[r2SCAN meta-GGA] Be-doped zinc-blende Zn0.67Mg0.33O (4.17% of cations replaced), zero external stress, random alloy modelled by one Zn30Mg16Be2O48 SQS (remark: not checked against measurements): relative energy with respect to the wurtzite phase = 25.2 meV per formula unit
[r2SCAN meta-GGA] O diffusion along the coincidence interface of Mo(110) with TiN(001), 12:10 surface unit cells, twist angle 26.2°, in-plane strain in TiN of -1.9% and -4.1% (remark: this method missed its lab check; an idealized interface): Em(O_i) along [-111] = 1.27 eV, Em(O_i) along [1-12] = 1.27 eV
[optB88-vdW//rev-vdW-DF2] Ni(dmap) adsorbed on Al/Ni-terminated NiAl(110) precovered with 5.3 Al(CH3) per nm², 0.94 nm² cell, dmap: 1-dimethylamino-2-propoxide (remark: the same calculation in rev-vdW-DF2 missed its lab check on clean surfaces): formation energy with Ni(s), CH4(g), H2O(g), NH3(g) and H2(g) as reference species = 3.70 eV, adsorption energy difference from the bare surface (positive if weaker) = 0.50 eV
[spin-polarized r2SCAN+rVV10 on geometries relaxed without spin] a shorted capacitor of polar (Pca21) ZrO2 (001) between Ti-ended TiN(111) electrodes, 8 cation planes thick, rock-salt TiN strained to fit the film, abrupt single-domain model, polarization counted from cubic fluorite, with 1/2 F added for each outermost cation at its top interface, polarized away from the top interface (remark: the same calculation in HSE06 missed its lab check; a band edge is near the Fermi level in r2SCAN+rVV10, so carriers may spill into the film; electrons in the film probably pin an interface's barrier): electron barrier height for polarization directed away from the interface = 0.75 eV, electron injection barrier at the electrode to which the polarization points = 0.25 eV, hole barrier height for polarization directed away from the interface = 3.68 eV, hole SBH at the interface on the head side of the polarization vector = 4.19 eV
[LAK on r2SCAN geometries] indium zinc oxide (amorphous, 5 In per 1 Zn), In atom (bonded to 6 O; to 5 O without the defect; 2.77 Å from the defect) at interstitial H (charge -1; as a hydroxyl; nearest metals In at 2.5 Å, In at 2.6 Å, In at 2.6 Å, In at 2.8 Å and In at 2.9 Å) (remark: such values missed their lab check, which had only other elements; a learned potential made the glass; it may ionize in a larger cell; metals trap two of the electrons, and in HSE06 such forms are almost never as stable as charge +1; the sign means little, as η is near 1): ¹¹⁵In nuclear quadrupole coupling constant (C_Q) = 334 MHz
[r2SCAN meta-GGA] amorphous phase of In-Ga-Zn-O with 3:2:1 cation stoichiometry, Zn atom (bonded to 4 O; to 5 O without the defect; 2.28 Å from the defect) at an O vacancy holding one H (charge +1; as H on metal; the missing O was bonded to 1 In, 1 Ga and 2 Zn; nearest metals In at 2.0 Å, Zn at 2.1 Å, Zn at 2.3 Å, Ga at 2.5 Å and In at 3.6 Å) (remark: such values missed their lab check; a learned potential made the glass; includes a lasting rearrangement of the glass): C_Q (e²qQ/h) of ⁶⁷Zn = 16.5 MHz, quadrupolar asymmetry = 0.07
[LAK on r2SCAN geometries] Ga2O3 with an amorphous structure, Ga atom (bonded to 4 O; 3.38 Å from the defect) at interstitial H (charge -1; as a hydroxyl; nearest metals Ga at 2.3 Å, Ga at 2.3 Å, Ga at 2.4 Å, Ga at 2.5 Å and Ga at 2.9 Å) (remark: such values missed their lab check; a learned potential made the glass; metals trap two of the electrons; includes a lasting rearrangement of the glass): nuclear quadrupole coupling constant C_Q of ⁷¹Ga = -17.3 MHz
[PBEsol on HSE06 geometries] theta-alumina, (V_O–Hf_Al) defect complex, charge 0, spin 1/2, on the Al site with 6 O at a mean 1.93 Å and the O site with 3 Al at a mean 1.79 Å, about Cs symmetry, nucleus: O with 3 Al at 1.74 to 1.87 Å, 3.34 Å from the atom with the most spin, mean of 2 alike: isotropic ¹⁷O hyperfine constant A_iso = -37.6 MHz, anisotropic ¹⁷O hyperfine coupling constant b (A∥ = a + 2b) = -4.07 MHz, ¹⁷O CQ = 3.74 MHz, local spin population from Voronoi analysis = 0.035 electrons
[r2SCAN+rVV10] hydroxylated m-ZrO2(-111) (4.5 bridging OH nm⁻²), reaction O-Zr(NMe2)3* + O → O-Zr(NMe2)2(NMeCH2)* + OH (hydrogen abstraction by a radical; following O-H* + Zr(NMe2)4 → O-Zr(NMe2)3* + HNMe2; the grafted Zr is bonded to two O of the surface), computational cell spanning 1.33 nm^2: calculated thin-slab Eg including surface states prior to reaction = 3.14 eV, calculated thin-slab Eg including surface states after reaction and desorption of any gaseous byproduct = 1.23 eV
[DD-PBE0 on HSE06 geometries] silicon-I, (Mn_i–Au_Si) defect complex, charge -1, spin 5/2, about C3v symmetry, nucleus: Mn with 9 Si at 2.50 to 2.76 Å and 1 Au at 2.52 Å, part of the defect and with the most spin (remark: transition-metal guests' couplings missed their lab check; sensitive to the k-mesh; rough, as it's sensitive to the k-mesh; the orbital term is left out, and may be large): ⁵⁵Mn isotropic hyperfine coupling constant = -20.8 MHz, uniaxial hyperfine parameter b of manganese-55 (defined by A∥ = a + 2b) = -3.28 MHz
[RPBE] isolated Zn adatom at the B-type step (triangular microfacet) on Ag(111) (remark: the same calculation in r2SCAN+rVV10 missed its lab check on barriers): activation energy for adatom hopping on the upper terrace = 0.049 eV, diffusion barrier for hopping along the lower step edge = 0.166 eV, E_hop for descent over the step (from the upper edge) = 0.069 eV, ES barrier for descent by hopping, E_saddle(step) − E_saddle(terrace) = 0.007 eV, downhill exchange barrier at the step, from the upper edge = 0.107 eV, Ehrlich–Schwoebel barrier for exchange (step-descent saddle energy minus terrace saddle energy) = 0.046 eV
[transition-state theory on rev-vdW-DF2//r2SCAN+rVV10] α-quartz SiO2(0001) with 9.7 geminal silanols per nm², etch step (*O)SiF3 + ClF3(g) → *OClF2 + SiF4(g) (ClF3 breaking the last Si-O back bond; once the site has reacted with 1 HF), 1.44 nm² cell (remark: r2SCAN+rVV10 missed its lab check on barriers; a lower path may exist): log10 of the forward rate per vacant site (s⁻¹) from the gas at a reactant partial pressure of 1 Torr and 25 °C = -14.3, log10 of the forward rate per vacant site (s⁻¹) from the gas at a reactant partial pressure of 1 Torr and 250 °C = -8.4, log10 of the forward rate per vacant site (s⁻¹) from the gas at a reactant partial pressure of 1 Torr and 600 °C = -5.0, log10 of the elementary-step rate constant in s⁻¹ from the adsorbed state at T = 25 °C = -10.4, log10 of the elementary-step rate constant in s⁻¹ from the adsorbed state at T = 250 °C = -1.5, log10 of the elementary-step rate constant in s⁻¹ from the adsorbed state at T = 600 °C = 3.2